Computed values

[r2SCAN+rVV10] C6H9O9P3 (P-1): mean atoms-in-molecules (AIM) basin volume for C = 11.5 Å^3, mean atoms-in-molecules (AIM) basin volume for H = 2.8 Å^3, mean atoms-in-molecules (AIM) basin volume for P = 3.5 Å^3, mean atoms-in-molecules (AIM) basin volume for O = 17.8 Å^3
[r2SCAN+rVV10] Sr2CuAsP (Pmmn, No. 59): shear modulus G = 26.5 GPa, modulus of elasticity = 68.5 GPa, lateral contraction ratio ν = 0.29, calculated density = 4.58 g/cm^3, bulk modulus (K) = 54.7 GPa, elastic anisotropy index Aᵁ = 1.5
[r2SCAN+rVV10] MnSbO (P4/nmm, No. 129): g(E_F) = 0.26 per eV per atom
[r2SCAN] TiVB2 (Amm2): V_zz at the Ti nucleus = 1.26 ×10²¹ V/m², η_Q(Ti) = 0.01, absolute value of the nuclear quadrupole coupling constant of titanium = 7.55 MHz, maximum titanium nuclear quadrupole resonance (NQR) frequency = 1.62 MHz, V_zz at the V nucleus = 1.81 ×10²¹ V/m², η_Q(V) = 0.10
[r2SCAN] Rh2UO6 (P42/mnm): average electron effective mass = 22.00 mₑ
[r2SCAN+rVV10] nickel palladium selenide (NiPd3Se8) (C2/m, No. 12): spectral reflectance R(λ) at 450 nm = 66 %, spectral reflectance R(λ) at 550 nm = 69 %, spectral reflectance R(λ) at 633 nm = 66 %, spectral reflectance R(λ) at 650 nm = 65 %
[r2SCAN+rVV10] ruthenium bismuth bromide (RuBi4Br2) (C2/m, No. 12): average net Bader charge per Ru atom = -0.58 e, average net Bader charge per Bi atom = 0.45 e, average net Bader charge per Br atom = -0.61 e
[r2SCAN] zinc(II) selenide (ZnSe) (R3m, No. 160): energy above the hull (EAH) = 0.0 meV atom⁻¹, cohesive energy = 2.85 eV per atom, calculated density = 5.27 g/cm^3 [experiment: ZnSe (F-43m): cohesive energy = 125 kcal/mol; ZnSe (zincblende, F-43m): density = 5.27 g/cm³]
[r2SCAN+U] BaMnIrO6 (P312): formation energy per atom = -1.80 eV per atom
[r2SCAN+U] barium manganese oxide (Ba2Mn3O8) (C2/m, No. 12): Pugh's ratio B/G = 2.79, longitudinal acoustic velocity = 5.80 km s⁻¹, shear wave velocity = 2.86 km s⁻¹, mean sound speed = 3.21 km s⁻¹, characteristic Debye temperature Θ = 400 K, minimum phonon thermal conductivity = 1.1 W m⁻¹ K⁻¹
[r2SCAN] Rh4AuAl5 intermetallic (P4/mmm, No. 123): imaginary dielectric function ε_2 (interband only) at 0.5 eV = 40, imaginary dielectric function ε_2 (interband only) at 0.75 eV = 32, imaginary dielectric function ε_2 (interband only) at 1 eV = 31, imaginary dielectric function ε_2 (interband only) at 1.25 eV = 28, imaginary dielectric function ε_2 (interband only) at 1.5 eV = 23, imaginary dielectric function ε_2 (interband only) at 2 eV = 13
[r2SCAN + SOC] C7H8IN (P2_12_12_1, No. 19): SOC-induced valence-band spin splitting = 0.00 meV, spin-splitting energy ΔE (CB) = 13 meV